## Sr₆Au₂S (strontium gold sulfide) in Pnnm
r2SCAN results
gold electric field gradient (V_zz): 5.26 ×10²¹ V/m²
(V_xx − V_yy)/V_zz at the Au site: 0.29
modulus of the gold nuclear quadrupole coupling e²Qq/h: 69.5 MHz
highest Au NQR frequency: 35.2 MHz

## MnCoP2 in P21/m
r2SCAN+SOC results
Mn orbital moment for magnetization along the b axis: 0.012 Bohr magnetons
Mn orbital moment for magnetization along [−0.08 0 1]: 0.012 Bohr magnetons
Co orbital moment for magnetization along [−0.08 0 1]: 0.003 Bohr magnetons

## BiCuO₂ (bismuth copper oxide) in C2/m, holes
HSE06+SOC results
peak relaxation-time-normalized power factor at 300 K: 20 ×10¹⁰ W/(m K² s)
peak relaxation-time-normalized power factor at 600 K: 29 ×10¹⁰ W/(m K² s)
peak relaxation-time-normalized power factor at 900 K: 38 ×10¹⁰ W/(m K² s)

## BaIrSn₂Ge (barium iridium tin germanide) in I4mm, 193Ir Mössbauer spectrum
r2SCAN results
nuclear quadrupole splitting of Ir: -0.27 mm/s
iridium electric field gradient (V_zz): -1.78 ×10²¹ V/m²
(V_xx − V_yy)/V_zz at the Ir site: 0.00

## rhombohedral perovskite AlLaO₃, fluorine dopant on an oxygen site adjacent to a hafnium dopant on an aluminum site
HSE06 results
binding energy (F_O• + Hf_Al• + e⁻ -> (F_O-Hf_Al)•, positive if bound): -0.43 eV

## 1L-PbI₂ supported on CoSi₂(111)
r2SCAN+rVV10 with HSE06 band edges results
remark: this method failed a lab check: a barrier's change between two contacts, against spectra
φ_Bn: 0.59 eV

## intermetallic ZrTiNb in I2₁2₁2₁
r2SCAN results
ΔE_hull: 105 meV/atom
cohesive energy of the solid: 5.50 eV per atom
DOS(E_F): 1.65 per eV per atom
bare Sommerfeld coefficient: 11.64 mJ/(mol K²)
crystallographic density D_x: 6.50 g/cm3

## Ag₃AsSe₄ in I-42m
GW (G₀W₀@HSE06) results
calculated min. direct gap: 0.94 eV

## LiNb₃O₈ (lithium niobium oxide) in P2₁/c, electrons
HSE06+SOC results
peak relaxation-time-normalized power factor at 600 K: 9.9 ×10¹⁰ W/(m K² s)
peak relaxation-time-normalized power factor at 900 K: 11 ×10¹⁰ W/(m K² s)

## Cu₅Si₂S₇ in Cc, neutral vacancy on the silicon sublattice, site 4a at 0.14 0.17 0.71, Si-rich
r2SCAN results
formation energy of the unrelaxed defect: 4.33 eV

## body-centered cubic Li
r2SCAN+rVV10 results
longitudinal sound speed: 5.91 km/s
transverse sound velocity: 2.88 km/s
Θ_D: 312 K
lab value: longitudinal speed of sound 6030 m/s, transverse speed of sound 2.8 km/s, Debye temperature 335 K (referred to 0 K)

## BiScB₂O₆ in R-3, lead dopant on a bismuth site, in the growth that favours it most
r2SCAN with HSE06 band edges results
midgap formation energy: -0.38 eV

## Y₂S₃O₁₂ in R-3c
r2SCAN results
hole polaron coupling constant (Froehlich alpha): 11.4

## bilayer MnS
r2SCAN+rVV10 results
normal stiffness per unit area: 44.1 GPa/nm
shear stiffness: 38.6 GPa/nm
gap between the layers' outermost nuclei: 2.276 angstrom

## NaCuTiS₃ (sodium copper titanium sulfide) in Pnma, hydrogen in an interstitial position
HSE06 results
(+1/0) CTL above the VBM: 0.72 eV
(+1/0) CTL below the CBM: 0.23 eV

## AuV₃O₉ (gold vanadium oxide) in C2/c, 197Au Mössbauer spectrum
r2SCAN results
nuclear quadrupole splitting of Au: -1.37 mm/s
gold electric field gradient (V_zz): -12.9 ×10²¹ V/m²
(V_xx − V_yy)/V_zz at the Au site: 0.14

## Cu₂SiSe₂S in Cmc2₁
GW (G₀W₀@r2SCAN) results
calculated bandgap: 1.88 eV

## FeCuCa₂O₃Se in P4/nmm
r2SCAN+SOC results
local orbital moment on Fe for spin quantisation along the c axis: 0.016 Bohr magnetons
Fe orbital moment for magnetization along [110]: 0.017 Bohr magnetons

## K₂PaNpSe₄ (potassium protactinium neptunium selenide) in P2/m
r2SCAN+rVV10 results
Pa 6d PDOS at E_F (states/eV/Pa atom): 0.41
Pa 5f PDOS at E_F (states/eV/Pa atom): 1.19
Np 6d PDOS at E_F (states/eV/Np atom): 0.42
Np 5f PDOS at E_F (states/eV/Np atom): 0.25
Se 4p PDOS at E_F (states/eV/Se atom): 0.041

## intermetallic RhPt₆Cu in P4/mmm
r2SCAN+SOC results
local orbital moment on Rh for spin quantisation along the c axis: -0.023 Bohr magnetons
local orbital moment on Cu for spin quantisation along the c axis: -0.016 Bohr magnetons
Rh orbital moment for magnetization along [110]: 0.025 Bohr magnetons
Cu orbital moment for magnetization along [110]: -0.010 Bohr magnetons

## B2 MgLa in Pm-3m
r2SCAN results
DOS(E_F): 0.91 per eV per atom
bare Sommerfeld coefficient: 4.30 mJ/(mol K²)
crystallographic density D_x: 4.29 g/cm3
lab value: Sommerfeld coefficient 6.8 mJ/(mol K²) (specific heat)

## benitoite-type BaSi₄O₉, lanthanum dopant on a barium site, in the growth that favours it most
r2SCAN with HSE06 band edges results
midgap formation energy: 0.39 eV

## TlVF2 in R-3m
r2SCAN+U+rVV10 results
T_vis of a 10 nm film: 55 %

## intermetallic SrLaPt in Pmmn
r2SCAN+rVV10 results
highest La NQR frequency: 3.59 MHz
platinum electric field gradient (V_zz): 11.2 ×10²¹ V/m²
(V_xx − V_yy)/V_zz at the Pt site: 0.69